Formula	Space group	Functional	Remark	Formation energy referenced to the P4/mbm phases of KAuSe₂ and KAuS₂ [meV atom⁻¹]
orthorhombic AuKSeS	Pmc2₁, no. 26	r²SCAN+D3(BJ)	doubtful: it includes the strain energy of another functional's geometry	3.048